DFT results

[r2SCAN ΔSCF on r2SCAN+rVV10 geometries] 4H-SiC (11-20), clean, Cl atom (in BCl2; bonded to B) of reacted BCl3 (split into BCl2 (on C and Si) and Cl (on Si)), surface coverage 0.93 nm⁻² (remark: not checked against measurements; other products may be lower): Cl 2p3/2 BE shift, initial-state part (reference: Cl bonded to B in gas-phase BCl3) = 0.83 eV
[r2SCAN ΔSCF on r2SCAN+rVV10 geometries] bare Al(111), Cl atom (in Cl5Si2; bonded to Si; one of 4 alike) of reacted Si2Cl6 (split into Cl5Si2 (on Al) and Cl (on Al)), coverage 0.91 per nm² (remark: not checked against measurements; other products may be lower): Cl 2p3/2 BE shift, initial-state part (adsorbate-free surface WF added, reference: Cl bonded to Si in gas-phase Si2Cl6) = -0.95 eV
[r2SCAN ΔSCF on r2SCAN+rVV10 geometries] monoclinic ZrO2(-111) hydroxylated to 4.5 bridged OH groups/nm², Cl atom (bonded to Cl, and to O and Zr of the surface) of intact adsorbed Cl2, surface coverage 0.75 nm⁻² (remark: not checked against measurements; at best metastable, as a reacted form is lower; a bond of the surface opens): initial-state contribution to the Cl 2p3/2 core-level shift relative to Cl bonded to Cl in gas-phase Cl2 = -0.16 eV
[r2SCAN ΔSCF on r2SCAN+rVV10 geometries] diamond(111) with a full monolayer of H, one on each top C, Cl atom (in ClMoO2; bonded to Mo) of the adsorbed product of the step C-H* + MoO2Cl2 → C-MoO2Cl* + HCl, surface coverage 1.14 nm⁻² (remark: not checked against measurements; the product may have lower forms): Cl 2p3/2 BE shift, initial-state part (reference: Cl bonded to Mo in gas-phase MoO2Cl2) = -1.45 eV